Computed values

Compound, Space group, Functional, Result
BeZn2S2Se, P3m1, PET-MAD-S 1.6 (machine-learned potential), G_VRH 38.42 GPa; modulus of elasticity (Hill average) 98.38 GPa; single-crystal elastic constant C11 127.5 GPa; single-crystal elastic constant C12 48.34 GPa; single-crystal elastic constant C13 40.89 GPa; single-crystal elastic constant C33 158.3 GPa
Co-Cu-Al compound Co2Cu2Al, "I4/mmm, no. 139", EAM (force field), G_VRH 30.13 GPa; modulus of elasticity (Hill average) 81.70 GPa; single-crystal elastic constant C11 111.4 GPa; single-crystal elastic constant C12 97.34 GPa; single-crystal elastic constant C13 94.80 GPa; single-crystal elastic constant C33 91.58 GPa
NaLi5TePo2, Imm2, PET-MAD-S 1.6 (machine-learned potential), G_VRH 14.30 GPa; modulus of elasticity (Hill average) 35.69 GPa; ω_max(Γ) of the simulation cell 338.0 cm^-1; enthalpy of mixing ΔH_mix from the Immm end members Na6TePo2 and Li6TePo2 16.77 meV per atom; polycrystalline Poisson's ratio ν (Hill average) 0.248; polycrystalline P-wave velocity 3.151 km/s
La-Au-Zn-Ga compound LaAuZnGa2, "I-4m2, no. 119", PET-OMat-S (machine-learned potential), G_VRH 33.56 GPa; modulus of elasticity (Hill average) 87.97 GPa; single-crystal elastic constant C11 122.6 GPa; single-crystal elastic constant C12 37.05 GPa; single-crystal elastic constant C13 67.43 GPa; single-crystal elastic constant C33 112.0 GPa
beryllium zinc sulfide (BeZnS2), "Cm, no. 8", PET-OMAD-S (machine-learned potential), G_VRH 46.20 GPa; modulus of elasticity (Hill average) 117.1 GPa; polycrystalline Poisson's ratio ν (Hill average) 0.267; polycrystalline P-wave velocity 6.461 km/s; transverse wave speed cT in a polycrystalline solid 3.644 km/s; θD from elastic constants 473.8 K
Ti3Cu4Ge2, P-62m, MACE-MPA-0 (machine-learned potential), G_VRH 61.37 GPa; modulus of elasticity (Hill average) 160.3 GPa; single-crystal elastic constant C11 210.3 GPa; single-crystal elastic constant C12 88.06 GPa; single-crystal elastic constant C13 113.5 GPa; single-crystal elastic constant C33 189.2 GPa
Al3P2As, P3m1, GFN1-xTB (tight binding), G_VRH 34.44 GPa; modulus of elasticity (Hill average) 88.65 GPa; single-crystal elastic constant C11 123.4 GPa; single-crystal elastic constant C12 46.51 GPa; single-crystal elastic constant C13 38.39 GPa; single-crystal elastic constant C33 131.3 GPa
B6P2AsSb3, P3m1, PET-OMat-S (machine-learned potential), G_VRH 96.23 GPa; modulus of elasticity (Hill average) 226.9 GPa; single-crystal elastic constant C11 251.2 GPa; single-crystal elastic constant C12 55.28 GPa; single-crystal elastic constant C13 41.88 GPa; single-crystal elastic constant C33 278.9 GPa